DFT results

## Ga solute at the Σ13 (320)/[001] symmetrical tilt grain boundary of fcc Cu, Γ = 1/0.69 atoms/nm²
DFT-r2SCAN results
remark: not checked against measurements
E(solute at its as-cleaved free-surface site) − E(solute on a substitutional site in bulk Cu): -0.45 eV